Compound & Symmetry & System & Theory & Result \\
\hline
intermetallic Ti$_{2}$Ag & I4/mmm & biaxial ε$_{∥}$ = +1%, (001) plane & DFT (PBEsol) & electronic density of states near the Fermi level (within about 0.2 eV) 0.632 states/eV per atom; average electron speed at the Fermi level 3.573 10⁵ m/s; strain energy 0.635 meV per atom; mean biaxial stress (tension positive) 0.783 GPa \\
intermetallic AgPtCu & P3m1 & - & DFT (PBE) & electronic density of states near the Fermi level (within about 0.2 eV) 0.378 states/eV per atom; average electron speed at the Fermi level 8.228 10⁵ m/s \\